First-principles data

[hybrid DFT (HSE06)] BaAu2O2 (space group #141): calculated widest gap near the Fermi level = 2.664 eV, calculated gap between filled and empty levels = 2.664 eV
[DFT (PBEsol)] IrSiTe (001) surface (space group #14), 5.8 Å film: surface energy = 1.15 J/m2
[hybrid DFT (HSE06)] ScFeAl2 (space group #123), neutral aluminum vacancy defect, 32-atom cell, from the pure elements (remark: doubtful: it includes the strain energy of another functional's geometry): formation energy = 0.31 eV
[rMS-RPBEl] YTi2Co2 (space group I4/mmm), Cu substituting for Co, 1 in 10: density of states within about 0.4 eV of the Fermi level = 0.803 states/eV per atom
[hybrid DFT (HSE06)] ScPdIn2 (001) surface (space group #63), 7.3 Å film (remark: doubtful: the differences between the cells may be largely numerical noise or rounding): work function = 3.99 eV
[DFT (PBEsol)] TaNb3Mn2In2 (space group I4/mmm): volume = 16.6 Å³/atom
[DFT (PBEsol)] PdNiSb (space group F-43m), (110) surface, 6.2 Å film: work function = 4.78 eV
[hybrid DFT (HSE06)] IrBi3O7 (space group #63), selenium at the bismuth position (4-fold site), 1 in 12 (remark: doubtful: the cell's symmetry or starting geometry may have kept it from a lower structure): density of states within about 0.4 eV of the Fermi level = 0.260 states/eV per atom
[r2SCAN+SOC] Y2ZrZn3 (space group #164): density of states within about 0.2 eV of the Fermi level = 0.877 states/eV per atom
[DFT (r2SCAN)] Y2HfP3 (space group I4/mmm): calculated band gap = 0.00 eV
[rVV10] AuI (space group C2/m), sheet, 2 layers: calculated band gap = 1.41 eV
[AK13] ScAgSn2Se4 (space group P2/m), neutral Sc-on-Sn antisite (site 2 of 2), 32-atom cell: calculated widest gap near the Fermi level = 0.795 eV, calculated gap between filled and empty levels = 0.000 eV
[DFT (r2SCAN)] W2NCl8 (space group #2), sulfur at the chlorine position (site 4 of 4), 1 in 24 (remark: doubtful: the average over energy may be far from the value at the Fermi level itself, and can even change the other way): density of states within about 0.4 eV of the Fermi level = 0.386 states/eV per atom
[hybrid DFT (HSE06)] In3Ga2P5 (space group #119): calculated band gap = 1.76 eV
[DFT (r2SCAN)] MgRhZn (space group #107), silver at the magnesium position, 1 in 9 (remark: doubtful): substitution energy = 0.71 eV
[GAM] zinc selenogallate (ZnGa2Se4) (space group #227): longitudinal speed of sound in a polycrystal = 3.715 km/s, transverse speed of sound in a polycrystal = 1.839 km/s, elastic Debye temperature = 213.0 K